Calculated properties

| crystal | method | remark | result |
|---|---|---|---|
| single Cr adatom supported on a WS2 monolayer sheet | HSE06//r²SCAN+rVV10 | the same calculation in r2SCAN+rVV10 missed its lab check on barriers | hopping diffusion barrier in the easiest direction 0.080 eV |
| B monomer on Ir(100) | RPBE | the same calculation in r2SCAN+rVV10 missed its lab check on barriers | hopping diffusion barrier in the easiest direction 1.651 eV |
| single Y adatom supported on a MoTe2 monolayer sheet | rev-vdW-DF2 | the same calculation in r2SCAN+rVV10 missed its lab check on barriers; a closer site of lower spin may have been missed | hopping diffusion barrier in the easiest direction 0.438 eV |
| a single Au adatom on monolayer WSe2 under 1.5% of biaxial tension | HSE06//r²SCAN+rVV10 | the same calculation in r2SCAN+rVV10 missed its lab check on barriers | hopping diffusion barrier in the easiest direction 0.006 eV |
| Ge monomer on Pd(100) | DFT-PBEsol | the same calculation in r2SCAN+rVV10 missed its lab check on barriers | hopping diffusion barrier in the easiest direction 1.211 eV; barrier for exchange with a surface atom 0.768 eV |
| Pd monomer on Hf(0001) | RPBE | the same calculation in r2SCAN+rVV10 missed its lab check on barriers; the slab's magnetism may be an artefact | hopping diffusion barrier in the easiest direction 0.261 eV |
| one adsorbed Au atom on a (0001)-oriented Ru substrate compressed by 1.5% along both in-plane directions | r²SCAN+rVV10 | not checked against measurements; the program warned about an electronic state | hopping diffusion barrier in the easiest direction 0.105 eV |
| S monomer on Pt(100) | RPBE | the same calculation in r2SCAN+rVV10 missed its lab check on barriers | hopping diffusion barrier in the easiest direction 0.790 eV |
| a single Cr adatom on Mg(0001) | r²SCAN+rVV10 | this method missed its lab check on barriers | hopping diffusion barrier in the easiest direction 0.003 eV |
| individual tin adatom on the surface of monolayer 1T-PtSe2 | r²SCAN+rVV10 | this method missed its lab check on barriers; relaxed in another spin state, of nearly the same energy; may depend on the cell and k-mesh | hopping diffusion barrier in the easiest direction 0.089 eV |
| Rh₁/h-BN monolayer (single adatom) | rev-vdW-DF2 | the same calculation in r2SCAN+rVV10 missed its lab check on barriers | hopping diffusion barrier in the easiest direction 0.049 eV |
| lone V ad-atom directly on GaN(10-10), with no layer in between | r²SCAN+rVV10 | this method missed its lab check on barriers; a lower site may have been missed; the adatom is metastable, as it's lower once it enters or rearranges the surface; assumes that the spin changes freely along the path; functionals disagree on its spin | hopping diffusion barrier in the easiest direction 0.580 eV; hopping diffusion barrier in the second easiest direction 2.051 eV |
| a single Ir adatom on bare wurtzite ZnO(10-10) | HSE06//r²SCAN+rVV10 | the same calculation in r2SCAN+rVV10 missed its lab check on barriers; the adatom is metastable, as it's lower once it enters or rearranges the surface; it may sink or react before it hops; assumes that the spin changes freely along the path | hopping diffusion barrier in the easiest direction 0.427 eV; hopping diffusion barrier in the second easiest direction 1.283 eV |
| a single O adatom on Al(100) | RPBE | the same calculation in r2SCAN+rVV10 missed its lab check on barriers; the adatom is metastable, as it's lower once it enters or rearranges the surface; it may sink or react before it hops; the adatom is partly embedded, or the surface buckles under it | hopping diffusion barrier in the easiest direction 0.287 eV |
| one adsorbed Mn atom on a (100)-oriented Cu substrate compressed by 1.5% along both in-plane directions | RPBE | not checked against measurements | hopping diffusion barrier in the easiest direction 0.390 eV |
| a single Cr adatom on bare β-Si3N4(0001) | DFT-PBEsol | the same calculation in r2SCAN+rVV10 missed its lab check on barriers; the adatom is metastable, as it's lower once it enters or rearranges the surface; it may sink or react before it hops; it lies within the top layers, so is no ordinary adatom; functionals disagree on its spin; the surface is metastable, as it has a lower form | hopping diffusion barrier in the easiest direction 1.660 eV |